Simulation summary

Formula & Symmetry & Case & Theory & Remark & Formation energy [eV] \\
\hline
Ta2W4Mo & Cm & neutral Ta-on-W antisite (site 1 of 4), 28-atom cell, from the pure elements & OFR2 & doubtful: it includes the strain energy of another functional's geometry & -0.11 \\
Cr6AlP & Pm-3 & neutral Cr-on-Al antisite defect (CrAl), 32 atoms per supercell, pure elements as reference & MACE-MPA-0 (machine-learned potential) & - & 0.15 \\
Li2MoOF5 & Cm & neutral F vacancy (VF) (site 2 of 3), 27 atoms per supercell, pure elements as reference & r2SCAN & - & 5.13 \\
Sr2H2BrI & P4mm & neutral Sr vacancy (VSr) (site 1 of 2), 24 atoms per supercell, pure elements as reference & r²SCAN+rVV10 & doubtful: it includes the strain energy of another functional's geometry & 8.44 \\
Zn2BiSbO6 & R-3 & neutral Zn-on-Sb antisite defect (ZnSb), 40 atoms per supercell, pure elements as reference & PBEsol & - & 3.85 \\
LaY5As6 & C2/m & neutral La-on-Y antisite defect (LaY) (site 3 of 3), 36 atoms per supercell, pure elements as reference & PET-OMat-S (machine-learned potential) & - & 0.15 \\
CaVB4 & P6/mmm & neutral B vacancy, 24-atom cell, from the pure elements & r2SCAN & - & 2.90 \\
ZrAgZn2 & P4/mmm & neutral Zr-on-Ag antisite defect (ZrAg), 32 atoms per supercell, pure elements as reference & r2SCAN & - & 0.10 \\
Cr & Im-3m & neutral O interstitial, 32-atom cell, from the pure elements & PBEsol & - & -0.13 \\
Ta2Nb4Si5 & C2/c & neutral Nb-on-Ta antisite defect (NbTa), 44 atoms per supercell, pure elements as reference & r2SCAN & - & -0.15 \\
In6AlP5Sb2 & R3m & neutral In vacancy (site 1 of 6), 42-atom cell, from the pure elements & MACE-MPA-0 (machine-learned potential) & - & 1.04 \\
CoNi6Sb & P4/mmm & neutral Ni-on-Co antisite defect (NiCo), 32 atoms per supercell, pure elements as reference & r2SCAN & - & 0.02 \\
La2Pd4As3P & P-4m2 & neutral Pd vacancy (site 2 of 3), 40-atom cell, from the pure elements & r²SCAN+D3(BJ)-ATM & - & 1.14 \\
Y2Pd3CuGa4 & P-4m2 & neutral Pd vacancy (VPd) (5-fold site), 30 atoms per supercell, pure elements as reference & PET-MAD-S 1.6 (machine-learned potential) & doubtful: it relaxed to a cell whose proportions differ from the given one's by over 8% & 1.22 \\
Sn2Ge5Si5 & P-4m2 & neutral Ge-on-Si antisite defect (GeSi) (next to 4 Sn), 48 atoms per supercell, pure elements as reference & r²SCAN+SOC & doubtful: it includes the strain energy of another functional's geometry & -0.15 \\
Fe3As & Pm-3n & neutral Fe-on-As antisite defect (FeAs), in the iron-rich limit, using a cell of 32 atoms & PBEsol & - & 0.57 \\
MoSiC2 & R3m & neutral Mo interstitial, 32-atom cell, from the pure elements & PET-MAD-S 1.6 (machine-learned potential) & - & 2.69 \\
Cu9ZnGa2 & P4/mmm & neutral Zn-on-Cu antisite defect (ZnCu) (site 1 of 4), 48 atoms per supercell, pure elements as reference & HSE06 & doubtful: it includes the strain energy of another functional's geometry & 0.07 \\
KMnCl3 & P-1 & neutral Cl vacancy (site 3 of 3), 30-atom cell, from the pure elements & PBEsol & - & 3.68 \\
In7P5Sb2 & P1 & neutral P vacancy (VP) (site 4 of 5), 28 atoms per supercell, pure elements as reference & PBEsol & - & 2.27 \\
Ta4WCr & P4/mmm & neutral Ta vacancy (VTa) (next to 1 Cr, 9 Ta and 4 W), 24 atoms per supercell, pure elements as reference & HSE06 & doubtful: it includes the strain energy of another functional's geometry & 3.91 \\
Ti4Cr2C3N3 & P3m1 & neutral Cr-on-Ti antisite defect (CrTi) (site 4 of 4), 48 atoms per supercell, pure elements as reference & r2SCAN & - & 2.64 \\
La2RhPtP2 & P3m1 & neutral Rh-on-P antisite (next to 3 Rh), 54-atom cell, from the pure elements & r2SCAN & doubtful & 2.98 \\
YLuSc2O6 & R3 & neutral Sc-on-Lu antisite defect (ScLu), 40 atoms per supercell, pure elements as reference & HSE06 & doubtful: it includes the strain energy of another functional's geometry & 0.04 \\